Simulation summary

r²SCAN+rVV10 gives Na2ThPa2Te6 (space group C2/m, no. 12) a mean Bader charge (Na) of 0.85 e, a mean Bader charge (Th) of 1.91 e, a mean Bader charge (Pa) of 1.77 e and a mean Bader charge (Te) of -1.19 e. DFT (r2SCAN) predicts that Ag2CuSb (space group P4/mmm) has a mean Bader charge (Ag) of -0.03 e, a mean Bader charge (Cu) of 0.13 e and a mean Bader charge (Sb) of -0.07 e. DFT (r2SCAN) predicts that MgGeSe2 (space group P-3m1, no. 164) has a mean Bader charge (Mg) of 1.67 e, a mean Bader charge (Ge) of 0.75 e and a mean Bader charge (Se) of -1.21 e. r²SCAN+rVV10 gives BaAg2GeSe2S2 (space group C2, no. 5) a mean Bader charge (Ag) of 0.36 e, a mean Bader charge (Ba) of 1.51 e, a mean Bader charge (Ge) of 1.24 e, a mean Bader charge (Se) of -0.80 e and a mean Bader charge (S) of -0.93 e. DFT (r2SCAN) predicts that Hf3TiSn2C2 (space group P3m1) has a mean Bader charge (Hf) of 1.62 e, a mean Bader charge (Ti) of 1.51 e, a mean Bader charge (Sn) of -0.96 e and a mean Bader charge (C) of -2.23 e. DFT (r2SCAN) gives Sc3Pd2Ga4 (space group C2/m, no. 12) a mean Bader charge (Sc) of 1.54 e, a mean Bader charge (Pd) of -1.36 e and a mean Bader charge (Ga) of -0.48 e. DFT (r2SCAN) predicts that Sr2Au3Ga5 (space group Ibam, no. 72) has a mean Bader charge (Sr) of 1.42 e, a mean Bader charge (Au) of -1.13 e and a mean Bader charge (Ga) of 0.11 e. r²SCAN+rVV10 predicts that C10H12F4I2N2O2 (space group P21/c) has a mean Bader charge (C) of 0.42 e, a mean Bader charge (H) of 0.06 e, a mean Bader charge (O) of -0.61 e, a mean Bader charge (N) of -0.68 e, a mean Bader charge (I) of 0.20 e and a mean Bader charge (F) of -0.68 e. DFT (r2SCAN) predicts that Ca3Au2 (space group P4/mbm) has a mean Bader charge (Ca) of 1.26 e and a mean Bader charge (Au) of -1.83 e. DFT (r2SCAN) gives Ta2Cr2CoNi (space group Amm2, no. 38) a mean Bader charge (Ta) of 0.82 e, a mean Bader charge (Cr) of -0.03 e, a mean Bader charge (Co) of -0.67 e and a mean Bader charge (Ni) of -0.91 e. r²SCAN+rVV10 gives plumboselite (Pb3O2(SeO3)) (space group Cmc21, no. 36) a mean Bader charge (Pb) of 1.32 e, a mean Bader charge (Se) of 1.98 e and a mean Bader charge (O) of -1.19 e. r²SCAN+rVV10 gives Rb3Ce2AcS6 (space group C2/m) a mean Bader charge (Rb) of 0.80 e, a mean Bader charge (Ce) of 1.89 e, a mean Bader charge (Ac) of 2.06 e and a mean Bader charge (S) of -1.37 e. DFT (r2SCAN) predicts that MnRuP (space group P21/c, no. 14) has a mean Bader charge (Mn) of 0.70 e, a mean Bader charge (Ru) of -0.02 e and a mean Bader charge (P) of -0.68 e. DFT (r2SCAN) predicts that Zn (zinc) (space group P63/mmc, no. 194) has a mean Bader charge (Zn) of 0.00 e. DFT (r2SCAN) gives Y3Mg3AgAl2 (space group P-62m, no. 189) a mean Bader charge (Y) of 1.48 e, a mean Bader charge (Mg) of 1.30 e, a mean Bader charge (Ag) of -3.04 e and a mean Bader charge (Al) of -2.64 e. DFT (r2SCAN) gives CoIr2 (space group Pnma) a mean Bader charge (Co) of 0.51 e and a mean Bader charge (Ir) of -0.26 e.